First-principles data

hexagonal lanthana [#164], complex of a N-for-O substitution and a N-for-O substitution (N_O–N_O), defect charge +1, electron spin 1/2, sites O (CN 6, ⟨O–La⟩ = 2.73 Å) and O (CN 4, ⟨O–La⟩ = 2.39 Å), point symmetry close to Cs | PBEsol on HSE06 geometries (remark: this charge is never the stable one) | net spin on all the La atoms 0.13 electrons | net spin on all the N atoms 0.80 electrons | net spin on all the O atoms 0.08 electrons
zircon (ZrSiO4), complex of a La-for-Zr substitution and a N-for-O substitution (La_Zr–N_O), charge state 0, S = 1, approximately Cs symmetry | HSE (remark: the ground state is unsure) | net spin on all the La atoms 0.02 electrons | net spin on all the N atoms 1.70 electrons | net spin on all the O atoms 0.30 electrons | net spin on all the Si atoms 0.00 electrons | net spin on all the Zr atoms -0.02 electrons